DFT results

| compound | case | functional | remark | initial-state Zn 1s core-level binding energy shift relative to the Zn average in the defect-free film [eV] | initial-state contribution to the Zn 1s binding energy shift, referenced to the same atom with no defect present [eV] |
|---|---|---|---|---|---|
| amorphous InGaZnO4 of low density (4.75 g/cm³) | Zn atom (bonded to 4 O; 3.42 Å from the defect) at an O vacancy (charge 0; the missing O was bonded to 2 In and 1 Ga; nearest metals In at 1.7 Å, Ga at 1.7 Å, In at 1.8 Å, Zn at 3.4 Å and In at 3.8 Å) | r2SCAN meta-GGA | not checked against measurements; a learned potential made the glass; with the core hole its sign may differ | -0.14 | 0.02 |